| compound | symmetry | theory | spin splitting of the valence band [meV] | valence-band spin-splitting coefficient α [eV Å] | conduction-electron spin splitting [meV] | k-linear conduction-band spin-splitting coefficient [eV Å] |
|---|---|---|---|---|---|---|
| Cs₂BaCdCl₆ | Fm3̄m, No. 225 | r2SCAN + spin-orbit coupling | 0.00 | 0.00 | 0.00 | 0.00 |
| Rb₃La₃HfS₈ | R3̄m, No. 166 | r2SCAN + spin-orbit coupling | 0.00 | 0.00 | 0.00 | 0.00 |